Computed values

Task: estimate the PBEsol+D3 result for MgGa2GeN4 (space group I-42m) (remark: doubtful: it includes the strain energy of another functional's geometry).
Answer: heat of formation -0.83 eV atom⁻¹

Q: What does DFT (r2SCAN) give for the LaPt$_2$B$_2$C (100) surface (space group I4/mmm, #139) (7.7 Å slab)?
A: The specific surface energy is 1.82 J m-2.

Q: What does HISS give for a film, in (100) orientation, of Li$_5$CuO$_4$ (~10 Å thick, indexed on the ordered crystal's axes)?
A: The calculated band gap is 3.33 eV.

Task: estimate the optB88-vdW result for neutral v$_{La}$ in La$_2$PdAgGe$_2$ (space group P$\bar{6}$m2, #187) (supercell of 24 atoms).
Answer: density of electronic states g(E) within roughly 0.4 eV on either side of the Fermi level 0.758 states/eV per atom